First-principles data

fluorinated α-Al2O3(0001), with 15.3 F per nm², ligand transfer F* + SiCl2(CH3)2 → Cl* + SiFCl(CH3)2, which hands Cl to a top Al atom (originally bonded to 3 O and 3 F), 1.37 nm² cell by r2SCAN+rVV10 (remark: a surface atom is also pulled from its site; the product has a lower form) => d(Cl–Al) of the new bond in the product 2.06 Å